Calculated properties

We ran r2SCAN on Ga5PAsSb3 (space group R3m, no. 160) and found that its lowest ω_opt(Γ) (< 0 if imaginary) is 37.54 1/cm.
We ran r2SCAN on Hf3N2O3 (space group Cmcm, no. 63) and found that its lowest ω_opt(Γ) (< 0 if imaginary) is 87.64 1/cm, its orientation-averaged phonon thermal conductivity at room temperature is 16.10 W m⁻¹ K⁻¹ and its direction-averaged lattice contribution to the thermal conductivity at room temperature with every element isotopically pure is 16.16 W m⁻¹ K⁻¹.
When GeSi11 (space group P3m1, no. 156) is calculated with PBEsol, the lowest ω_opt(Γ) (< 0 if imaginary) is 58.69 1/cm, the orientation-averaged phonon thermal conductivity at room temperature is 56.38 W m⁻¹ K⁻¹, the basal-plane (⊥ c) lattice thermal conductivity at room temperature is 69.60 W m⁻¹ K⁻¹ and the direction-averaged lattice contribution to the thermal conductivity at room temperature with every element isotopically pure is 60.72 W m⁻¹ K⁻¹.
When antiperovskite Ti3InN is calculated with vdW-DF3-opt1, the lowest ω_opt(Γ) (< 0 if imaginary) is 168.6 1/cm.
We ran SevenNet-l3i5 (machine-learned potential) on SrAg5Zn (space group I-4m2, no. 119) and found that its lowest ω_opt(Γ) (< 0 if imaginary) is 26.38 1/cm.
We ran r2SCAN on FeNiP (space group P-62m, no. 189) (applied [11-20]–[0001] shear of +5.4%) and found that its lowest ω_opt(Γ) (< 0 if imaginary) is 117.8 1/cm.
When NiPt2Au9 (space group C2/m, no. 12) (ε_biax = -1.5% in the (001) plane) is calculated with EAM (force field), the lowest ω_opt(Γ) (< 0 if imaginary) is 34.38 1/cm.
Experimentally, CoSbS (phase not stated) has a thermal conductivity of 9.6 W/(m K) (298 K). When CoSbS (space group P2_13, no. 198) is calculated with r2SCAN, the lowest ω_opt(Γ) (< 0 if imaginary) is 119.0 1/cm, the orientation-averaged phonon thermal conductivity at room temperature is 14.09 W m⁻¹ K⁻¹ and the direction-averaged lattice contribution to the thermal conductivity at room temperature with every element isotopically pure is 14.23 W m⁻¹ K⁻¹.
When TaRuRhGa (space group F-43m, no. 216) is calculated with r2SCAN, the lowest ω_opt(Γ) (< 0 if imaginary) is 150.2 1/cm.
When ordered Mg0.6Zn0.4O (space group R-3m, no. 166) is calculated with PET-OMAD-S (machine-learned potential), the lowest ω_opt(Γ) (< 0 if imaginary) is 95.95 1/cm, the orientation-averaged phonon thermal conductivity at room temperature is 8.481 W m⁻¹ K⁻¹, the basal-plane (⊥ c) lattice thermal conductivity at room temperature is 9.891 W m⁻¹ K⁻¹, the c-axis phonon thermal conductivity κph at room temperature is 5.662 W m⁻¹ K⁻¹ and the direction-averaged lattice contribution to the thermal conductivity at room temperature with every element isotopically pure is 8.696 W m⁻¹ K⁻¹.
We ran PBEsol on TaMo2N3 (space group R32, no. 155) and found that its lowest ω_opt(Γ) (< 0 if imaginary) is 191.5 1/cm, its phonon resistivity ρph perpendicular to c at room temperature is 27.53 micro-ohm cm, its 300 K lattice-scattering resistivity along c is 20.67 micro-ohm cm, its electron-phonon mass enhancement parameter λ is 0.902 and its mean free path of electrons at room temperature is 3.135 nm.
When Sn2TiSe4Te2 (space group C2/m, no. 12) (external pressure of 4.5 GPa) is calculated with r2SCAN+D3(BJ), the lowest ω_opt(Γ) (< 0 if imaginary) is 44.07 1/cm.
When Li4RaSb2 (space group R-3m, no. 166) (ε_biax = -0.5% in the (0001) plane) is calculated with HSE06, the lowest ω_opt(Γ) (< 0 if imaginary) is 60.14 1/cm.
We ran r2SCAN on HfFeNiSi2 (space group I-4m2, no. 119) (under uniaxial strain of -2.4% in the [001] direction) and found that its lowest ω_opt(Γ) (< 0 if imaginary) is 136.6 1/cm.
When CdGa2Se4 (space group P-42m, no. 111) is calculated with PET-OMat-S (machine-learned potential), the lowest ω_opt(Γ) (< 0 if imaginary) is 56.45 1/cm.
We ran PET-MAD-S 1.6 (machine-learned potential) on Mg2Hg4TeSSe4 (space group C2/m, no. 12) and found that its lowest ω_opt(Γ) (< 0 if imaginary) is -89.70 1/cm.
We ran PBEsol on LaOF (space group P4/nmm, no. 129) and found that its lowest ω_opt(Γ) (< 0 if imaginary) is 81.39 1/cm.
When YBiO2I2 (space group P4mm) (+2% biaxial strain in the (001) plane) is calculated with r2SCAN+D3(BJ), the lowest ω_opt(Γ) (< 0 if imaginary) is 34.94 1/cm.
We ran SevenNet-0 (machine-learned potential) on BaCuZnSn (space group R3m, no. 160) (keeping the BaCuZnAl lattice) and found that its lowest ω_opt(Γ) (< 0 if imaginary) is 69.34 1/cm.
When InAlO3 (space group R-3, no. 148) is calculated with PET-OMat-S (machine-learned potential), the lowest ω_opt(Γ) (< 0 if imaginary) is 139.8 1/cm, the orientation-averaged phonon thermal conductivity at room temperature is 10.25 W m⁻¹ K⁻¹, the basal-plane (⊥ c) lattice thermal conductivity at room temperature is 9.947 W m⁻¹ K⁻¹, the c-axis phonon thermal conductivity κph at room temperature is 10.86 W m⁻¹ K⁻¹ and the direction-averaged lattice contribution to the thermal conductivity at room temperature with every element isotopically pure is 10.26 W m⁻¹ K⁻¹.
We ran PET-MAD-S 1.6+D3(BJ) (machine-learned potential) on GeSiCSn (space group Cc, no. 9) and found that its lowest ω_opt(Γ) (< 0 if imaginary) is 106.2 1/cm.
When AlZrZn2 (space group P4/mmm, no. 123) is calculated with PET-MAD-S 1.6 (machine-learned potential) (remark: doubtful: it relaxed to a cell whose proportions differ from the given one's by over 8%), the lowest ω_opt(Γ) (< 0 if imaginary) is 138.9 1/cm.
When Sr2FeAgO6 (space group R-3, no. 148) is calculated with MACE-MPA-0 (machine-learned potential), the lowest ω_opt(Γ) (< 0 if imaginary) is 15.00 1/cm.
We ran SevenNet-l3i5 (machine-learned potential) on Sc3HfSb2C2 (space group P3m1) and found that its lowest ω_opt(Γ) (< 0 if imaginary) is 56.08 1/cm.